Relaxed structures from a DFT study of the reaction Si3H8* → SiH3SiHSiH3* + H* on Si-terminated IrSi(011) (axes b < a < c) precovered with 2.5 CH2CHCH2 per nm²

They can include metastable forms and reference structures, such as a clean host or a free molecule. Learned potentials proposed many of the starting structures, and made any amorphous part.

A slab (C12H20Ir48Si48), relaxed in rev-vdW-DF2 with the first 48 atoms held:
128
Lattice="13.176 0 0 -5.5698 11.9409 0 0 0 27.5" pbc="T T F"
Si 6.923 2.416 6
Si -0.296 2.818 6
Si 2.237 5.401 6
Si 8.194 5.803 6
Si -2.449 8.386 6
Si 3.507 8.788 6
Si 6.04 11.371 6
Si -1.179 11.774 6
Ir 0.398 0.6 6.788
Ir 4.62 2.107 6.788
Ir 8.888 3.585 6.788
Ir -0.066 5.092 6.788
Ir 4.201 6.571 6.788
Ir 8.423 8.078 6.788
Ir -0.485 9.556 6.788
Ir 3.737 11.063 6.788
Ir 6.696 0.194 7.05
Ir 10.963 1.672 7.05
Ir 2.009 3.179 7.05
Ir 6.277 4.657 7.05
Ir -2.677 6.164 7.05
Ir 1.59 7.643 7.05
Ir 5.812 9.15 7.05
Ir -3.096 10.628 7.05
Si 2.703 0.961 7.837
Si 8.66 1.364 7.837
Si 11.193 3.947 7.837
Si 3.973 4.349 7.837
Si 6.506 6.932 7.837
Si -0.713 7.334 7.837
Si 1.82 9.917 7.837
Si 7.777 10.319 7.837
Si 12.434 0.724 8.916
Si 5.215 1.126 8.916
Si 7.747 3.709 8.916
Si 0.528 4.111 8.916
Si 3.061 6.694 8.916
Si 9.018 7.096 8.916
Si -1.625 9.68 8.916
Si 4.331 10.082 8.916
Ir 10.131 0.415 9.704
Ir 1.222 1.894 9.704
Ir 5.444 3.401 9.704
Ir 9.712 4.879 9.704
Ir 0.758 6.386 9.704
Ir 5.025 7.864 9.704
Ir -3.929 9.371 9.704
Ir 0.339 10.849 9.704
Ir 7.522 1.529 9.939
Ir -1.364 2.961 9.873
Ir 2.819 4.482 9.922
Ir 7.11 5.94 9.889
Ir -1.863 7.458 9.882
Ir 6.628 10.444 9.919
Ir -2.263 11.905 9.887
Ir 2.446 8.971 10.012
Si 3.479 2.264 10.692
Si 9.543 2.644 10.672
Si -1.181 5.245 10.677
Si 4.832 5.616 10.671
Si 7.301 8.221 10.692
Si 0.153 8.581 10.715
Si 2.625 11.261 10.683
Si -4.547 11.595 10.675
Si -3.322 8.313 11.846
Si 0.085 1.98 11.893
Si 5.979 2.35 11.873
Si 8.531 4.957 11.911
Si 1.311 5.422 11.91
Si 3.861 7.939 11.887
Si -0.832 10.917 11.896
Si 5.137 11.349 11.885
Ir 6.776 0.118 12.441
Ir 10.896 1.741 12.435
Ir -2.61 6.099 12.447
Ir 6.191 4.691 12.473
Ir -3.159 10.662 12.473
Ir 8.206 2.674 12.647
Ir 2.066 3.18 12.563
Ir 3.591 5.696 12.637
Ir -1.098 8.676 12.649
Ir 5.846 9.127 12.559
Ir 4.084 1.177 12.652
Ir -0.59 4.173 12.663
Ir 7.889 7.165 12.696
Ir 1.542 7.699 12.668
Ir 7.405 11.679 12.662
Ir 3.237 10.109 12.771
Si 8.177 9.442 13.341
Si 8.997 0.551 13.511
Si 1.798 0.881 13.533
Si 4.347 3.473 13.541
Si 10.318 3.865 13.504
Si 5.582 6.797 13.542
Si -0.447 6.45 13.561
Si 0.86 9.907 13.573
C 5.394 9.117 14.735
C 2.117 3.107 14.812
C 4.092 9.834 14.781
C 8.479 2.707 14.883
C 1.303 7.761 14.915
H 7.449 3.008 15.122
H 1.399 3.891 15.075
C 1.629 1.717 15.226
C 9.522 3.745 15.23
C 5.413 7.661 15.223
H 6.191 9.717 15.19
C 8.797 1.265 15.276
C 3.542 3.461 15.265
C 0.307 6.664 15.288
H 2.323 7.537 15.254
C 0.849 9.18 15.323
H 3.307 9.235 15.252
H 4.184 10.797 15.297
H 0.56 1.729 15.495
H 9.073 4.725 15.455
H 0.819 5.731 15.572
H 3.591 4.465 15.719
H 7.94 0.783 15.774
H 4.527 7.388 15.819
H 6.313 7.458 15.826
H -0.159 9.178 15.763
H 9.693 1.186 15.911
H 3.964 2.729 15.971
H 10.204 3.453 16.043
H 1.535 9.662 16.037
H 2.203 1.267 16.051
H -0.386 6.945 16.096
